Computed values

* MgLa$_{2}$Cu$_{3}$Zn$_{4}$ (P$\bar{4}$m2, #115), neutral copper-on-zinc antisite ($\mathrm{Cu_{Zn}}$) (site 3 of 3), 30-atom cell: hybrid DFT (HSE06) (remark: doubtful: the cells may differ in a second way, such as a distortion that only some of them made, so their differences needn't come from the stated change) density of states within about 0.4 eV of the Fermi level 0.581 states/eV per atom